Simulation summary

Q: What does r²SCAN give for Ti4TaC4 [I4/m]?
A: The redness a* less yellowness b* is -5.7.

Task: estimate the r²SCAN result for NZn3Zr3 [Fd-3m].
Answer: shear modulus 87 GPa and Young's modulus 216 GPa